DFT results

We ran r2SCAN on a Zn atom (bonded to 5 O; 3.49 Å from the defect) at an O vacancy (charge 0; the missing O was bonded to 1 In, 2 Ga and 1 Zn; nearest metals In at 1.6 Å, Zn at 2.0 Å, Ga at 2.3 Å, Ga at 2.5 Å and Ga at 2.8 Å) in InGaZnO<sub>4</sub> in the amorphous state (remark: not checked against measurements; a learned potential made the glass; with the core hole its sign may differ) and found that its initial-state Zn 1s binding-energy shift (relative to its element's mean in the defect-free film) is 0.30 eV and its initial-state Zn 1s binding-energy shift (relative to the same atom without the defect) is 0.41 eV.